PBE+U gives Er3Ni2O7 (space group Cmcm) a mean atomic volume of 11.6 A^3/atom.

SevenNet-0 (machine-learned potential) gives MnFe$_{3}$Ni$_{12}$ (space group P4/mmm) a C$_{44}$ of 76.84 GPa, a ν$_{VRH}$ of 0.354, a longitudinal sound velocity v$_{l}$ (polycrystalline) of 5.392 km/s, a speed of sound (shear waves, polycrystal) of 2.562 km/s and a Debye characteristic temperature from elastic data of 384.6 K.

rSCAN gives Sn2TiS3Se3 (space group P3m1) an electron effective mass m* of 0.84 mₑ.

WC predicts that ZrGe$_{3}$O$_{8}$ (space group Pmmm) has a calculated min. direct gap of 0.907 eV.